Calculated properties

InGaZnO4 quenched into the amorphous state at 3 K ps⁻¹, O atom (bonded to 1 In and 3 Zn; 2.79 Å from the defect) at an O vacancy (charge +2; the missing O was bonded to 3 In; nearest metals In at 2.2 Å, In at 2.3 Å, In at 2.4 Å, Zn at 2.8 Å and Ga at 3.4 Å)
functional: HSE06 on r²SCAN geometries
remark: such values missed their lab check; a learned potential made the glass; includes a lasting rearrangement of the glass; the sign means little, as η is near 1
nuclear quadrupole coupling constant C_Q of ¹⁷O: 2.85 MHz